First-principles data

## Sb3Sc4Se [Pmm2, no. 25]
DFT (r2SCAN) results
d_NN(Sc–Se): 2.87 Å
d_NN(Sc–Sb): 2.90 Å

## Co3Cr4LaO12 [Im-3, no. 204]
r2SCAN+U results
d_NN(Co–O): 1.89 Å
d_NN(Cr–O): 1.97 Å
d_NN(La–O): 2.63 Å

## CaCu6Zn6 [Immm, no. 71]
DFT (r2SCAN) results
shortest Cu–Cu distance: 2.44 Å
d_NN(Cu–Zn): 2.49 Å
shortest Zn–Zn distance: 2.58 Å
d_NN(Ca–Zn): 2.98 Å

## C16H14N2O10 [P-1, no. 2]
r2SCAN+rVV10 results
d_NN(H–O): 0.97 Å
d_NN(C–H): 1.08 Å
d_NN(C–O): 1.23 Å
shortest N–N distance: 1.25 Å
shortest C–C distance: 1.38 Å

## Cu3LaPd9 [C2/m, no. 12]
DFT (r2SCAN) results
shortest Cu–Cu distance: 2.52 Å
d_NN(Pd–Cu): 2.52 Å
d_NN(La–Pd): 3.14 Å

## AgS5Y6 [C2/m, no. 12]
DFT (r2SCAN) results
d_NN(Y–S): 2.73 Å
d_NN(Ag–Y): 2.86 Å

## Hf9InAl2 [P4/mmm]
DFT (r2SCAN) results
d_NN(Hf–Al): 3.04 Å
shortest Hf–Hf distance: 3.05 Å
d_NN(Hf–In): 3.08 Å

## Sc3Rh2Sn [P4/mmm]
DFT (r2SCAN) results
d_NN(Sc–Rh): 2.76 Å
shortest Sn–Sn distance: 3.17 Å